DFT results

| compound | case | theory | remark | ΔγGB (specific resistance change from the clean GB) [fΩ m²] | Sharvin-corrected specific resistance [fΩ m²] | 1 − T̄ (T̄ = mean electron transmission probability) [%] | Landauer conductance per unit area [×10¹⁵ S/m²] |
|---|---|---|---|---|---|---|---|
| Ti-doped (11-21)[1-100] symmetric tilt grain boundary in hcp Ru | Ru-site substitution, solute areal density 2.39 nm⁻² | r2SCAN + Landauer transport | this method missed its lab check on pure metals' clean boundaries; may not be converged | 0.115 | 0.511 | 44.5 | 0.8704 |
| B at the grain boundary of a Σ13 (510)[001] symmetric tilt bicrystal of bcc Mo | interstitial occupancy, solute areal density of 1.32×10¹⁴ cm⁻² | LAK + Landauer transport | the same calculation in r2SCAN missed its lab check on pure metals' clean boundaries; may not be converged | -0.062 | 0.563 | 40.2 | 0.7137 |
| Zn at the Σ17 (410)[001] symmetric tilt grain boundary in fcc Cu | Cu-site substitution, solute areal density 1.26 nm⁻² | PBEsol + Landauer transport | the same calculation in r2SCAN missed its lab check on pure metals' clean boundaries; may not be converged | -0.010 | 0.118 | 11.8 | 1.004 |